DD-PBE0 gives the V_O+H complex in a-InSiO with In:Si = 5:1 (site mean) (remark: a learned potential made the glass; not checked against measurements) a reaction energy of H₂ gas with the vacancy to fill it, per H atom, charge 0 empty and +1 filled, Fermi level at the conduction band edge (CBM), negative if favorable of -0.33 eV and a reaction energy of H₂ gas with the vacancy to fill it, per H atom, charge +2 empty and +1 filled, Fermi level at the conduction band edge (CBM), negative if favorable of -0.51 eV.